First-principles data

According to rev-vdW-DF2, GeSc4Se7 (P-3m1) has a formation energy of -1.44 eV/atom.
According to PBEsol+DMFT, MoWGe4 (Cmmm) has a largest long-lived d-shell local moment in the paramagnetic state of 0.054 μB, a largest instantaneous d-shell moment m_inst of 1.710 μB and a quasiparticle mass renormalization of 1.039.
At the MN15 level, ZnCd2HgS4 (I-42m) shows an absorption edge at α = 10 μm⁻¹ of 3.650 eV, a spectral reflectance at 589 nm of 15.68 %, a n(589 nm) of 2.311, an optical extinction coefficient at a wavelength of 589 nm of 0.000, a n(193 nm) of 2.471 and an optical extinction coefficient at a wavelength of 193 nm of 0.744.
At the r2SCAN level, W3Ti2Si2C7 (R3m) (at 3 GPa) (remark: doubtful: the average over energy may be far from the value at the Fermi level itself, and can even change the other way) shows a DOS within ~0.4 eV of E_F of 0.372 states/eV per atom.